First-principles data

At the r²SCAN with HSE06 band edges level, interstitial H in scheelite-type ScVO4 (space group I41/a) shows a transition level above valence band (+1/0) of 2.79 eV and a transition level below conduction band (+1/0) of 1.19 eV. At the DFT-HSE06 level, N incorporated on the O sublattice (N_{O}) in LiGeBO4 (space group I-4) shows a transition level above valence band (+3/+2) of 0.34 eV, a transition level below conduction band (+3/+2) of 6.44 eV, a transition level above valence band (+2/+1) of 0.83 eV, a transition level below conduction band (+2/+1) of 5.96 eV, a transition level above valence band (+1/0) of 1.54 eV and a transition level below conduction band (+1/0) of 5.24 eV. At the r²SCAN with HSE06 band edges level, Li incorporated on the Sr sublattice (Li_{Sr}) in Sr2MgH6 (space group P-3m1) shows a transition level above valence band (+1/-1) of 1.32 eV and a transition level below conduction band (+1/-1) of 2.40 eV. According to r²SCAN with HSE06 band edges, S vacancy in Mg5CdS6 (space group C2/m) (site 8j at 0.24 0.17 0.25) (remark: further charges may be stable) has a transition level above valence band (+2/0) of 1.80 eV and a transition level below conduction band (+2/0) of 1.27 eV. At the DD-RSH-CAM level, a S-on-Al antisite defect (S_{Al}) in aluminium sulphide (space group I41/amd) (site 16h at 0 0.02 0.67) shows a transition level above valence band (+1/0) of 1.16 eV, a transition level below conduction band (+1/0) of 1.91 eV, a transition level above valence band (0/-1) of 1.52 eV and a transition level below conduction band (0/-1) of 1.55 eV. According to r²SCAN with HSE06 band edges, a B monovacancy (V_{B}) in calcite-type indium orthoborate (remark: further charges may be stable) has a transition level above valence band (-2/-3) of 3.59 eV and a transition level below conduction band (-2/-3) of 1.12 eV. According to DFT-HSE06, F incorporated on the Se sublattice (F_{Se}) in Cu2MoSe4 (space group P-42m) (remark: further charges may be stable) has a transition level above valence band (+1/0) of 0.55 eV and a transition level below conduction band (+1/0) of 0.80 eV. According to r²SCAN+rVV10 with HSE06 band edges, a Cd monovacancy (V_{Cd}) in Cu2CdGeTeSe3 (space group Cm) has a transition level above valence band (0/-1) of 0.04 eV, a transition level below conduction band (0/-1) of 0.76 eV, a transition level above valence band (-1/-2) of 0.16 eV and a transition level below conduction band (-1/-2) of 0.64 eV. According to DFT-r2SCAN, interstitial H next to interstitial H in 3C-SiC (space group F-43m) has a transition level above valence band (+2/0) of 0.41 eV. According to DFT-HSE06, an oxygen–scandium divacancy (V_{O}–V_{Sc}) in C-type scandium(III) oxide has a transition level above valence band (-1/-2) of 4.65 eV, a transition level below conduction band (-1/-2) of 1.05 eV, a transition level above valence band (-2/-3) of 5.42 eV and a transition level below conduction band (-2/-3) of 0.28 eV. According to DFT-r2SCAN, an O monovacancy adjacent to an interstitial H atom (V_{O}–H_{i}) in θ-aluminium oxide (remark: the atom fills the vacancy) has a transition level above valence band (+3/+1) of 0.94 eV and a transition level above valence band (+1/-1) of 4.61 eV. At the r²SCAN with HSE06 band edges level, Al on Hf's site in cotunnite HfO2 (space group Pnma) shows a transition level above valence band (+1/-1) of 1.44 eV and a transition level below conduction band (+1/-1) of 3.54 eV. According to DFT-HSE06, Sn incorporated on the Bi sublattice (Sn_{Bi}) in BiBO (space group Pca21) has a transition level above valence band (+1/0) of 1.89 eV, a transition level below conduction band (+1/0) of 3.48 eV, a transition level above valence band (0/-1) of 2.12 eV and a transition level below conduction band (0/-1) of 3.25 eV. At the r²SCAN with HSE06 band edges level, a Cd interstitial (Cd_{i}) in Ag2CdO4 (space group I41/a) (remark: further charges may be stable) shows a transition level above valence band (+2/0) of 1.58 eV and a transition level below conduction band (+2/0) of 0.57 eV. At the DFT-r2SCAN level, Te incorporated on the As sublattice adjacent to an As monovacancy (Te_{As}–V_{As}) in zinc-blende aluminum arsenide (remark: the host may rearrange around Te_As–v_As(-1); Te_As–v_As can rearrange into a lower defect) shows a transition level above valence band (0/-1) of 1.48 eV. At the DD-RSH-CAM level, a Se monovacancy (V_{Se}) in Ta2Pd3Se8 (space group Pbam) (site 4h at 0.07 0.38 0.5) (remark: further charges may be stable) shows a transition level above valence band (+1/0) of 0.40 eV and a transition level below conduction band (+1/0) of 0.85 eV.